Simulation summary

Calculations on AuCl3 (P21/c) with rev-vdW-DF2 yield a directionally averaged hole effective mass (harmonic mean) of 1.832 m0.

Calculations on LaYO2Te (I4mm) (-2.4% biaxial strain in the (001) plane, other dimensions held) with r2SCAN+rVV10 yield a directionally averaged hole effective mass (harmonic mean) of 0.455 m0, a strain energy of 17.24 meV atom⁻¹ and an average of the two in-plane principal stresses (tension taken as positive) of -5.912 GPa.

Calculations on Pb3CdS2Se2 (R3m) (-1.5% biaxial strain in the (11-20) plane) with DFT-PBEsol yield a directionally averaged hole effective mass (harmonic mean) of 0.242 m0, a strain energy of 3.398 meV atom⁻¹ and an average of the two in-plane principal stresses (tension taken as positive) of -1.404 GPa.

Calculations on NaNbO₃ (sodium niobate) (P4mm) with DFT-r2SCAN (remark: doubtful) yield a directionally averaged hole effective mass (harmonic mean) of 1.581 m0.

With DFT (LDA), we obtain for a sheet of ScAlCl6 (+0.75% biaxial strain in its plane) (remark: doubtful) a directionally averaged hole effective mass (harmonic mean) of 1.538 m0.

With SCAN+rVV10, we obtain for ZnGeO₃ (zinc metagermanate) (P2₁/m) (remark: doubtful) a directionally averaged hole effective mass (harmonic mean) of 2.101 m0.

With LMBJ, we obtain for Cl1 Se1 Y1 (Pmmn) (remark: doubtful) a directionally averaged hole effective mass (harmonic mean) of 0.899 m0.

Calculations on GaAlN2 (Cm) (+1.5% biaxial strain in the (100) plane, other dimensions held) with AM05 yield a directionally averaged hole effective mass (harmonic mean) of 0.538 m0.

Calculations on K₂Ti₄O₉ (potassium tetratitanate) (C2/m) (+2.4% uniaxial strain along [010]) with DFT-r2SCAN yield a directionally averaged hole effective mass (harmonic mean) of 4.614 m0, a strain energy of 4.228 meV atom⁻¹ and an applied uniaxial stress (σ > 0 for tension) of 4.231 GPa.

Calculations on H4 In4 K1 P4 Rb3 (R3m) with DFT-r2SCAN (remark: doubtful: two programs disagree under PBEsol) yield a directionally averaged hole effective mass (harmonic mean) of 0.270 m0.

With DFT-PBEsol, we obtain for Cd5 S1 Te5 Zn1 (Pmm2) a directionally averaged hole effective mass (harmonic mean) of 0.156 m0 and a median energy of optical transitions of 4.249 eV.

Calculations on Cr2 K1 O8 Rb1 Sr1 (R3m) (+1.5% biaxial strain in the (0001) plane) with DFT-HSE06 (remark: doubtful) yield a directionally averaged hole effective mass (harmonic mean) of 3.097 m0.

Calculations on C₄H₃As₃ (Pc) with rVV10 (remark: doubtful) yield a directionally averaged hole effective mass (harmonic mean) of 3.074 m0.

Calculations on Hg2 Pb1 S3 (Cc) with DFT-r2SCAN yield a directionally averaged hole effective mass (harmonic mean) of 0.978 m0 and a median energy of optical transitions of 4.243 eV.

Calculations on Ca1 O8 Sc4 Sr1 (Amm2) with MS-PBEl (remark: doubtful) yield a directionally averaged hole effective mass (harmonic mean) of 1.419 m0.

Calculations on Cd2 Mg2 Se5 Zn1 (Imm2) with DFT-PBEsol yield a directionally averaged hole effective mass (harmonic mean) of 0.327 m0, a shear modulus (VRH average) of 16.85 GPa, a Young's modulus (Voigt–Reuss–Hill average) of 45.68 GPa, a median energy of optical transitions of 5.234 eV and a VRH Poisson's ratio of 0.355.